First-principles data

compound, symmetry, case, theory, DOS within ~0.4 eV of EF [states/eV per atom]
RhPdGa, No. 107, "neutral Pd antisite on the Ga site (PdGa), supercell of 27 atoms", HSE06, 0.484
WPt12, Im-3, -, HSE06, 0.752
BaPd2Al9, No. 191, "Pt-for-Pd substitution (PtPd), substitution level 1/4", OFR2, 0.359
AuAg2, No. 139, -, r2SCAN+SOC, 0.264